DFT results

B1 PbSe, $\mathrm{Cl_{i}}$ center | DD-RSH-CAM (remark: the guest may have taken a host atom's site) | distance from the Cl atom to its nearest neighbour, Se (charge +1) 2.81 Å